{"formula": "clean CoSi2(111) with the surface stacking sequence Si/Co/Si", "case": "P atom (bonded to 3 H, and to Co of the surface) of intact adsorbed PH3, coverage 0.91 per nm²", "xc": "PBEsol ΔSCF on r2SCAN+rVV10 geometries", "remark": "not checked against measurements", "P 2p3/2 binding energy shift relative to P bonded to 3 H in gas-phase PH3, with the work function of the adsorbate-free surface added [eV]": -1.12}
{"formula": "monoclinic ZrO2", "sg": "#14", "case": "H(O) center, on the 4e site with 3 Zr + 1 O neighbours at a mean 2.21 Å", "xc": "r2SCAN with HSE06 band edges + a polaron self-interaction correction", "remark": "a charge may not be stable; this method missed its lab check on levels", "ZPL (h⁺ capture at q = 0) [eV]": 4.62, "reorganization energy for hole capture by the q = 0 defect [eV]": 0.76, "average phonon energy for hole capture in charge state 0 [meV]": 72, "lower bound on the HR factor for hole capture at charge 0": 10.5, "classical NMP hole-capture barrier (initial charge state 0) [eV]": 4.87, "FWHM at room temperature of the luminescence from hole capture by a centre of charge 0 [eV]": 0.59}
{"formula": "a-InZnO (In:Zn = 5:1)", "case": "In atom (bonded to 6 O at 2.10 to 2.50 Å), defect-free, quenched sample 1", "xc": "r2SCAN with semicore states", "remark": "such values missed their lab check, which had only other elements; a learned potential made the glass", "¹¹⁵In C_Q [MHz]": 146}
{"formula": "amorphous In-Ga-Zn oxide (In:Ga:Zn = 2:3:1)", "case": "Zn atom (neighbours O at 1.87, 1.93 and 1.99 Å; nearest metal Ga at 3.06 Å; 2.1 Å from the defect) at an O vacancy holding one H (charge 0; as H on metal; the missing O was bonded to 2 Ga and 1 Zn; nearest metals Zn at 2.1 Å, In at 2.1 Å, In at 2.5 Å, Ga at 3.2 Å and Ga at 3.6 Å)", "xc": "LAK on r2SCAN geometries", "remark": "a learned potential made the glass; this form is never the stable one in HSE06", "site-projected s spin magnetisation (PAW sphere) [electrons]": 0.003, "p-electron spin moment of the atom within its PAW sphere [electrons]": 0.011, "spin-up minus spin-down d occupation in the atom's PAW sphere [electrons]": 0.014}